Computed values

* tantalum(IV) carbide (Fm-3m), S interstitial defect (S(i)), S on the C site with the host atom pushed off it, p(H2S) = p(H2) = 1 bar, assuming no compound formation: PBEsol on rescaled r2SCAN geometries (remark: not checked against measurements; the small cell strains the interstitial, raising its energy) log₁₀ ceq (dissolved S atoms per host atom, T = 100 °C) -99.0, log₁₀ ceq (dissolved S atoms per host atom, T = 400 °C) -55.8, log₁₀ ceq (dissolved S atoms per host atom, T = 800 °C) -35.7
* Sc-Al compound ScAl (Pm-3m), S interstitial defect (S(i)), p(H2S) = p(H2) = 1 bar, assuming no compound formation: r2SCAN (remark: not checked against measurements; beyond the dilute limit, so only a formal value) log₁₀ ceq (dissolved S atoms per host atom, T = 100 °C) 1.0, log₁₀ ceq (dissolved S atoms per host atom, T = 400 °C) -0.7, log₁₀ ceq (dissolved S atoms per host atom, T = 800 °C) -1.3
* niobium trialuminide (I4/mmm), S interstitial defect (S(i)), p(S2) = 1 bar, compound formation neglected: PBEsol on rescaled r2SCAN geometries (remark: not checked against measurements) log₁₀ ceq (dissolved S atoms per host atom, T = 100 °C) -41.5, log₁₀ ceq (dissolved S atoms per host atom, T = 400 °C) -25.3, log₁₀ ceq (dissolved S atoms per host atom, T = 800 °C) -17.8
* titanium monosilicide (Pnma), S interstitial defect (S(i)), p(H2S) = p(H2) = 1 bar, assuming no compound formation: r2SCAN (remark: not checked against measurements) log₁₀ ceq (dissolved S atoms per host atom, T = 100 °C) -46.6, log₁₀ ceq (dissolved S atoms per host atom, T = 400 °C) -27.2, log₁₀ ceq (dissolved S atoms per host atom, T = 800 °C) -18.1